Simulation summary

tetragonal (P42/nmc) ZrO2 with Ga on 6.25% of the cation sites and compensating vacancies on 1.56% of the O sites, clamped to the polar phase's (001) plane at -3% biaxial strain, in its own lowest orientation, one quasi-random Zr30Ga2O63 cell
functional: DFT (r2SCAN)
remark: not checked against measurements
pseudocubic short-axis length: 4.910 Å
intermediate pseudocubic lattice parameter: 5.122 Å
longest pseudocubic axis: 5.268 Å

monoclinic (P21/c) HfO2 with Gd on 12.5% of the cation sites and compensating vacancies on 3.12% of the O sites, clamped to the polar phase's (111) plane at +2% biaxial strain, in its own lowest orientation, one quasi-random Hf28Gd4O62 cell
functional: r²SCAN+rVV10
remark: not checked against measurements
pseudocubic short-axis length: 5.009 Å
intermediate pseudocubic lattice parameter: 5.145 Å
longest pseudocubic axis: 5.326 Å

antipolar orthorhombic (Pbca) HfO2 with Lu on 12.5% of the cation sites and Ta on 12.5% of the cation sites, stress-free, one quasi-random Hf24Lu4Ta4O64 cell
functional: DFT (r2SCAN)
remark: not checked against measurements
pseudocubic short-axis length: 5.012 Å
intermediate pseudocubic lattice parameter: 5.073 Å
longest pseudocubic axis: 5.231 Å

monoclinic (P21/c) HfO2 with Nd on 6.25% of the cation sites and compensating vacancies on 1.56% of the O sites, clamped to the polar phase's (001) plane at +2% biaxial strain, in its own lowest orientation, one quasi-random Hf30Nd2O63 cell
functional: DFT (PBEsol)
remark: not checked against measurements
pseudocubic short-axis length: 5.142 Å
intermediate pseudocubic lattice parameter: 5.145 Å
longest pseudocubic axis: 5.359 Å

t-phase HfO2 (P42/nmc) with 6.25% Y (cation-site basis) and 1.56% compensating O vacancies (O-site basis), clamped to the polar phase's (001) plane at -3% biaxial strain, in its own lowest orientation, one quasi-random Hf30Y2O63 cell
functional: DFT (r2SCAN)
remark: not checked against measurements
pseudocubic short-axis length: 4.894 Å
intermediate pseudocubic lattice parameter: 5.103 Å
longest pseudocubic axis: 5.232 Å

Ge-doped antipolar orthorhombic Pbca ZrO2 with 9.38% of the cation sites occupied by Ge, stress-free, one quasi-random Zr29Ge3O64 cell
functional: DFT (PBEsol)
remark: not checked against measurements
pseudocubic short-axis length: 5.002 Å
intermediate pseudocubic lattice parameter: 5.061 Å
longest pseudocubic axis: 5.216 Å

Ti-doped antipolar orthorhombic Pbca Hf0.5Zr0.5O2 with 6.25% of the cation sites occupied by Ti, clamped to the polar phase's (111) plane at -3% biaxial strain, in its own lowest orientation, one quasi-random Hf15Zr15Ti2O64 cell
functional: DFT (r2SCAN)
remark: not checked against measurements
pseudocubic short-axis length: 4.969 Å
intermediate pseudocubic lattice parameter: 5.007 Å
longest pseudocubic axis: 5.183 Å

Ce:ZrO2 (tetragonal P42/nmc, 12.5 cat.% Ce, clustered on adjacent cation sites), stress-free, Zr28Ce4O64 cell
functional: DFT (PBEsol)
pseudocubic short-axis length: 5.111 Å
intermediate pseudocubic lattice parameter: 5.111 Å
longest pseudocubic axis: 5.211 Å

monoclinic (P21/c) ZrO2 with Si on 18.8% of the cation sites, stress-free, one quasi-random Zr26Si6O64 cell
functional: hybrid DFT (HSE06)
remark: not checked against measurements; a more distorted form of the stress-free monoclinic phase is lower
pseudocubic short-axis length: 5.042 Å
intermediate pseudocubic lattice parameter: 5.079 Å
longest pseudocubic axis: 5.332 Å

Ga/Ta-codoped ZrO2 in the antipolar Pbca phase, 6.25 cation% Ga and 6.25 cation% Ta, stress-free, one quasi-random Zr28Ga2Ta2O64 cell
functional: r²SCAN+rVV10
remark: not checked against measurements
pseudocubic short-axis length: 5.004 Å
intermediate pseudocubic lattice parameter: 5.061 Å
longest pseudocubic axis: 5.232 Å

P42/nmc Hf0.5Zr0.5O2 containing 3.12% uncompensated V_O per O site, stress-free, one quasi-random Hf16Zr16O62 cell
functional: hybrid DFT (HSE06)
remark: not checked against measurements
pseudocubic short-axis length: 5.061 Å
intermediate pseudocubic lattice parameter: 5.061 Å
longest pseudocubic axis: 5.183 Å

tin-doped tetragonal-phase ZrO2 (P42/nmc), doping level 37.5% of cation sites, stress-free, one quasi-random Zr20Sn12O64 cell
functional: DFT (r2SCAN)
remark: not checked against measurements
pseudocubic short-axis length: 5.082 Å
intermediate pseudocubic lattice parameter: 5.087 Å
longest pseudocubic axis: 5.389 Å

monoclinic (P21/c) Hf0.5Zr0.5O2 with Ti on 6.25% of the cation sites, stress-free, one quasi-random Hf15Zr15Ti2O64 cell
functional: DFT (r2SCAN)
remark: not checked against measurements
pseudocubic short-axis length: 5.115 Å
intermediate pseudocubic lattice parameter: 5.183 Å
longest pseudocubic axis: 5.303 Å

P21/c monoclinic phase of Hf0.5Zr0.5O2 with Fe dopants at 18.8% of cation sites and charge-neutralizing O vacancies at 4.69% of sites, stress-free, one quasi-random Hf13Zr13Fe6O61 cell
functional: DFT (PBEsol)
remark: not checked against measurements; an electronic state is unsure
pseudocubic short-axis length: 5.108 Å
intermediate pseudocubic lattice parameter: 5.133 Å
longest pseudocubic axis: 5.276 Å

tetragonal (P42/nmc) HfO2 with Dy on 6.25% of the cation sites and compensating vacancies on 1.56% of the O sites, stress-free, one quasi-random Hf30Dy2O63 cell
functional: DFT (PBEsol)
remark: not checked against measurements
pseudocubic short-axis length: 5.064 Å
intermediate pseudocubic lattice parameter: 5.072 Å
longest pseudocubic axis: 5.147 Å

Ti-substituted ZrO2 (monoclinic, P21/c) with a Ti cation fraction of 6.25%, clamped to the polar phase's (111) plane at 0% biaxial strain, in its own lowest orientation, one quasi-random Zr30Ti2O64 cell
functional: DFT (r2SCAN)
remark: not checked against measurements; the monoclinic phase is strongly distorted
pseudocubic short-axis length: 5.088 Å
intermediate pseudocubic lattice parameter: 5.189 Å
longest pseudocubic axis: 5.422 Å